Simulation summary

With HSE06+D3(BJ), we obtain for ThLaSe4Cl4 in #5 (remark: doubtful: the cell and its end members may not have kept one structure) a mixing energy relative to ThSe2Cl2 and LaSe2Cl2 in the C2/m structure of -9.545 meV atom⁻¹.